Calculated properties

crystal  symmetry  case  method  remark  result
gaseous SiCl3(NH3)  -  name: amminetrichlorosilicon  r²SCAN-D4//ωB97X-D3(BJ)  not checked against measurements  vertical ionisation energy (VIE) 7.87 eV; adiabatic ionisation energy 5.45 eV; VEA 1.00 eV; adiabatic electron affinity for forming the anion as weakly bound fragments 2.61 eV; VDE (fragmented anion, loosely held together) 3.72 eV
Si-terminated bare CoSi2(111) surface (outermost trilayer Si-Co-Si)  -  C atom (in C4CoO4; bonded to O and Co, and to Co and Si of the surface) of reacted Co2(CO)8 (split into 2 × C4CoO4 (on Co and Si)), θ = 0.91 nm⁻²  r²SCAN on r²SCAN+rVV10 geometries  other products may be lower  ground-state q_Bader(C) 0.43 e; QTAIM charge of C in the presence of the core hole, including the hole's charge -0.28 e; Bader electron gain ΔN of the adsorbate in response to core ionization (overestimates the transferred charge) 1.07
Σ27 (115)[1-10] symmetric tilt grain boundary in rock-salt TiN  -  -  r2SCAN  -  minimum N-N distance 2.82 Å; minimum N-Ti internuclear distance 1.87 Å; minimum Ti-Ti distance 2.86 Å
monoclinic hafnium oxide  -  H_i, in the q = -1 charge state  PBEsol  -  d(H–Hf) for the 3rd nearest Hf atom 2.37 Å; H–Hf stretching force constant for the 3rd nearest Hf atom -1.3 eV/Å²
cubic boron arsenide  F-43m, No. 216  F_i, 1×10²⁰ cm⁻³ of defects in the -1 charge state, neglecting phonon-carrier scattering  PBEsol (partly with r²SCAN force constants) + T-matrix and Boltzmann transport  the same calculation in r2SCAN missed its lab check on dopants that give free carriers  κph at 300 K for a 20 nm phonon-boundary scattering length 21.2 W/(m K); κph at 300 K for a 100 nm phonon-boundary scattering length 68.7 W/(m K); κph at 300 K for a 1000 nm phonon-boundary scattering length 169 W/(m K)
a-InGaZnO4 model prepared by cooling at 270 K/ps  -  Ga atom (bonded to 4 O; 2.69 Å from the defect) at interstitial H (charge +1; as a hydroxyl; nearest metals Ga at 2.3 Å, Ga at 2.7 Å, Zn at 2.7 Å, In at 2.8 Å and Zn at 3.0 Å)  r2SCAN  such values missed their lab check; a learned potential made the glass  ⁷¹Ga quadrupolar coupling constant C_Q 18.4 MHz; quadrupolar asymmetry parameter ηQ 0.78
amorphous In-Ga-Zn oxide (In:Ga:Zn = 2:1:3)  -  O atom (bonded to 2 In, 1 Ga and 1 Zn at 1.90 to 2.17 Å), defect-free, quenched sample 2  r2SCAN  such values missed their lab check; a learned potential made the glass  ¹⁷O quadrupolar coupling constant C_Q -1.44 MHz; quadrupolar asymmetry parameter ηQ 0.80
CuO(g) + e⁻ → Cu(g) + O⁻(g)  -  -  ωB97M-V//ωB97X-D3(BJ)  not checked against measurements  reaction threshold energy from thermochemistry at 0 K 1.38 eV
gaseous Si(NsBu2)  -  name: (di-sec-butylamido)silicon  binary-encounter-Bethe (BEB) theory on Hartree-Fock orbitals with an ωB97M-V threshold  not checked against measurements  electron-impact total ionization cross section (TICS) at 50 eV 25.4 Å²; electron-impact total ionization cross section (TICS) at 70 eV 26.7 Å²; electron-impact total ionization cross section (TICS) at 100 eV 25.8 Å²; electron-impact total ionization cross section (TICS) at 200 eV 20.1 Å²; electron-impact total ionization cross section (TICS) at 500 eV 11.7 Å²; electron-impact total ionization cross section (TICS) at 1000 eV 7.05 Å²
bare NiO(100)  -  etch step CF4(g) → CF3 (on 1 Ni and 1 O) + F (on 1 Ni) (CF4 breaking its C-F bond), 1.38 nm² cell  RPBE//r²SCAN+rVV10  not checked against measurements; no Hubbard U  adsorption energy of the reactant in the initial state, negative when bound 0.27 eV; reaction energy with the separated reactants as the zero of energy 0.54 eV
silyl-transfer reaction Si(CH3)4 + Si2H6 → CH3Si(CH3)2SiH3 + SiH3CH3 in the gas phase  -  -  PW6B95-D3(BJ)//ωB97X-D3(BJ)  not checked against measurements  ΔH of reaction at 298 K 7.3 kJ mol⁻¹
AlN (wurtzite), Ca content 12.5% and Hf content 12.5% of cation sites  -  unstressed single-domain crystal, disorder represented by a single Al36Ca6Hf6N48 quasirandom cell  r2SCAN  not checked against measurements  piezoelectric constant e33 1.86 C/m²; piezoelectric constant e31 -0.63 C/m²; piezoelectric constant e15 -0.27 C/m²; thin-film piezoelectric stress constant e31,f (clamped) -1.51 C/m²